First-principles data

Task: estimate the PBEsol result for a neutral V-on-Ga antisite in VRu2Ga (Fm-3m) (32-atom cell, from the pure elements).
Answer: E_f 0.51 eV

Q: What does PBEsol give for a two-dimensional (2D) nanosheet of GaSe (gallium selenide)?
A: The ionisation energy is 5.88 eV.

Q: What does TPSS give for the point defect Rh_Ir (13-fold site) in Ir3Si (I4/mcm) (16.7% Rh)?
A: The density of states N(E) averaged over approximately EF ± 0.4 eV is 0.647 states/eV per atom.

Task: estimate the r²SCAN+SOC result for the Mg4ZrAg5(110) surface (P4/mmm) (9.0 Å film) (remark: doubtful: it includes the strain energy of another functional's geometry).
Answer: surface formation energy 1.08 J m⁻²

Task: estimate the PBEsol result for Mg2Pb2SnS5 (R-3m).
Answer: formation energy from the elements -0.86 eV atom⁻¹

Q: What does rVV10 give for a two-dimensional (2D) nanosheet of VMoNbS6 (Cm) (2 layers)?
A: The density of states N(E) averaged over approximately EF ± 0.2 eV is 0.459 states/eV per atom.

Task: estimate the PBEsol result for Pd5Ag3 (Cmmm).
Answer: calculated band-gap energy 0.00 eV

Q: What does MACE-MPA-0 (machine-learned potential) give for IrAu2Zn5 (I4/mmm)?
A: The frequency of the lowest Γ-point optical mode (negative values denote imaginary frequencies) is 46.89 cm-1.

Q: What does HSE06 give for LaScAs2Te2 (Pmn21)?
A: The formation energy from the elements is -1.31 eV atom⁻¹.

Q: What does SevenNet-l3i5 (machine-learned potential) give for Ho2CN2O2 (P-3m1)?
A: The volume per atom is 14.0 A^3/atom.

Q: What does HSE06 give for the (010) surface of Sc2PtPdGa4 (Amm2) (4.2 Å film)?
A: The calculated band-gap energy is 0.00 eV.

Q: What does LDA give for the Ca2Ir2Al3(100) surface (C2/m) (9.4 Å film) (remark: doubtful: it includes the strain energy of another functional's geometry)?
A: The surface formation energy is 1.47 J m⁻².

Q: What does r²SCAN+D3(BJ)-ATM give for Sb substituting for Se in Cu3AsSe4 (P-43m) (1 in 16)?
A: The density of states N(E) averaged over approximately EF ± 0.4 eV is 0.451 states/eV per atom.

Task: estimate the PBEsol result for the point defect Sr_La in La2IrIn8 (Cmmm) (1 in 6).
Answer: substitutional energy 0.79 eV

Q: What does HSE06 give for the point defect Sb_P (site 2 of 2) in In5P3S3 (Pm) (1 in 9)?
A: The calculated widest gap in the density of states around EF is 1.488 eV and the calculated E_LUMO − E_HOMO is 1.488 eV.

Task: estimate the LDA result for the VNiGa(110) surface (I4mm) (7.5 Å film).
Answer: density of states N(E) averaged over approximately EF ± 0.2 eV 0.972 states/eV per atom

Task: estimate the rVV10 result for the (100) surface of HfTaNb (I4mm) (8.4 Å film) (remark: doubtful: it includes the strain energy of another functional's geometry).
Answer: surface formation energy 2.27 J m⁻²

Task: estimate the r²SCAN result for Ti3NbMoAl3 (P4mm).
Answer: lattice parameter along the a axis 3.858 Å and lattice constant c 8.720 Å

Task: estimate the HSE12s result for the point defect Zn_Cd (site 3 of 4) in ordered CdSe0.5Te0.5 (Cm) (1 in 16).
Answer: calculated widest gap in the density of states around EF 1.402 eV and calculated E_LUMO − E_HOMO 1.402 eV

Task: estimate the r²SCAN result for the point defect N_O in Ba2TiSnO6 (Fm-3m) (1 in 24).
Answer: total spin magnetic moment of the cell 0.999 μ_B and maximum local spin moment 0.547 μ_B

Q: What does r²SCAN+SOC give for the (100) surface of Y5SiSe5 (C2/m) (18.2 Å film)?
A: The density of states N(E) averaged over approximately EF ± 0.2 eV is 0.299 states/eV per atom.

Q: What does HSE12s give for the Rb2MgFeH6(11-20) surface (P-3m1) (9.0 Å film)?
A: The calculated direct band gap is 2.694 eV.

Q: What does r²SCAN+rVV10 give for a two-dimensional (2D) nanosheet of TaMoReS6?
A: The EA is 4.61 eV.

Task: estimate the mBEEF result for the neutral point defect V_Ce in CeOsSi3 (I4mm) (25-atom cell).
Answer: density of states N(E) averaged over approximately EF ± 0.4 eV 0.935 states/eV per atom